Simulation summary

r2SCAN+rVV10 gives cubic HfO₂(110)/Ni(110) (remark: an idealized interface; this method failed its lab check) a clamped-ion inverse interface capacitance of 0.0 m²/F and a ΔEOT (frozen ions) of 0.0 Å. r2SCAN+rVV10 predicts that MgF₂(100)/Mo(110) (remark: an idealized interface; this method failed its lab check) has a clamped-ion inverse interface capacitance of 0.5 m²/F and a ΔEOT (frozen ions) of 0.2 Å. r2SCAN+rVV10 gives cubic LaAlO₃(110)/TaC(100) (remark: an idealized interface; this method failed its lab check) a clamped-ion inverse interface capacitance of 0.2 m²/F and a ΔEOT (frozen ions) of 0.1 Å. r2SCAN+rVV10 gives amorphous SiO2 on Si(111), slab 3 of 3 (remark: an idealized interface; not checked against measurements) a clamped-ion inverse interface capacitance of 4.7 m²/F and a ΔEOT (frozen ions) of 1.6 Å. r2SCAN+rVV10 gives SiO₂(101) (P4₁2₁2)/WN(0001) (remark: an idealized interface; this method failed its lab check) a clamped-ion inverse interface capacitance of -1.5 m²/F and a ΔEOT (frozen ions) of -0.5 Å. r2SCAN+rVV10 gives SiC₂N₄(111) (distorted by relaxation)/1L WS₂ (remark: carriers leaked into the film; an idealized interface; this method failed its lab check) a clamped-ion inverse interface capacitance of 0.9 m²/F and a ΔEOT (frozen ions) of 0.3 Å. r2SCAN+rVV10 gives trigonal La₂O₃(0001)/Nb(111) (remark: an idealized interface; this method failed its lab check) a clamped-ion inverse interface capacitance of -2.1 m²/F and a ΔEOT (frozen ions) of -0.7 Å. r2SCAN+rVV10 predicts that cubic C(100)/Rh(100) (remark: an idealized interface; this method failed its lab check) has a clamped-ion inverse interface capacitance of -2.9 m²/F and a ΔEOT (frozen ions) of -1.0 Å. r2SCAN+rVV10 gives cubic C(110)/NiAl(110) (remark: an idealized interface; this method failed its lab check) a clamped-ion inverse interface capacitance of -3.9 m²/F and a ΔEOT (frozen ions) of -1.3 Å. r2SCAN+rVV10 gives P42/mnm MgF2(110) on Fm-3m CoSi2(110) (remark: an idealized interface; this method failed its lab check) a clamped-ion inverse interface capacitance of 2.5 m²/F and a ΔEOT (frozen ions) of 0.9 Å. r2SCAN+rVV10 gives ZrSiO₄(110)/TiN(100) (remark: an idealized interface; this method failed its lab check) a clamped-ion inverse interface capacitance of -2.1 m²/F and a ΔEOT (frozen ions) of -0.7 Å. r2SCAN+rVV10 predicts that rhombohedral Al₂O₃(011̄2)/tetragonal MoO₂(001) (remark: an idealized interface; this method failed its lab check) has a clamped-ion inverse interface capacitance of 2.7 m²/F and a ΔEOT (frozen ions) of 0.9 Å. r2SCAN+rVV10 predicts that Zr₃GeO₈(103)/NiAl(110) (remark: an idealized interface; this method failed its lab check) has a clamped-ion inverse interface capacitance of 0.4 m²/F and a ΔEOT (frozen ions) of 0.1 Å. r2SCAN+rVV10 predicts that tetragonal ZrO₂(100) (distorted by relaxation)/RuO₂(100) (remark: an idealized interface; this method failed its lab check) has a clamped-ion inverse interface capacitance of 3.1 m²/F and a ΔEOT (frozen ions) of 1.1 Å. r2SCAN+rVV10 gives MgF₂(101)/Pd(111) (remark: an idealized interface; this method failed its lab check) a clamped-ion inverse interface capacitance of 1.5 m²/F and a ΔEOT (frozen ions) of 0.5 Å. r2SCAN+rVV10 gives SiO₂(101) (P4₁2₁2)/TiAl(101) (remark: an idealized interface; this method failed its lab check) a clamped-ion inverse interface capacitance of -1.8 m²/F and a ΔEOT (frozen ions) of -0.6 Å. r2SCAN+rVV10 predicts that YScO₃(100)/Ir(100) (remark: an idealized interface; this method failed its lab check) has a clamped-ion inverse interface capacitance of -0.6 m²/F and a ΔEOT (frozen ions) of -0.2 Å. r2SCAN+rVV10 gives I41/amd HfSiO4(101) on phosphorene (remark: an idealized interface; this method failed its lab check) a clamped-ion inverse interface capacitance of 2.9 m²/F and a ΔEOT (frozen ions) of 1.0 Å. r2SCAN+rVV10 predicts that ferroelectric orthorhombic HfO₂(210)/1L WSe₂ (remark: an idealized interface; this method failed its lab check) has a clamped-ion inverse interface capacitance of 8.9 m²/F and a ΔEOT (frozen ions) of 3.1 Å. r2SCAN+rVV10 gives tetragonal HfO₂(001) (distorted by relaxation)/tetragonal MoO₂(001) (remark: an idealized interface; this method failed its lab check) a clamped-ion inverse interface capacitance of 4.2 m²/F and a ΔEOT (frozen ions) of 1.5 Å. r2SCAN+rVV10 gives Pm-3m LaAlO3(110), distorted by relaxation, on Fm-3m Pd(110) (remark: an idealized interface; this method failed its lab check) a clamped-ion inverse interface capacitance of 0.4 m²/F and a ΔEOT (frozen ions) of 0.1 Å. r2SCAN+rVV10 gives SiO₂(101) (P4₁2₁2)/1L WS₂ (remark: an idealized interface; this method failed its lab check) a clamped-ion inverse interface capacitance of 4.5 m²/F and a ΔEOT (frozen ions) of 1.6 Å. r2SCAN+rVV10 gives LaOF(001)/ZrN(100) (remark: an idealized interface; this method failed its lab check) a clamped-ion inverse interface capacitance of -2.2 m²/F and a ΔEOT (frozen ions) of -0.7 Å. r2SCAN+rVV10 predicts that MgAl₂O₄(100)/Fe(100) (remark: an idealized interface; this method failed its lab check) has a clamped-ion inverse interface capacitance of 0.5 m²/F and a ΔEOT (frozen ions) of 0.2 Å.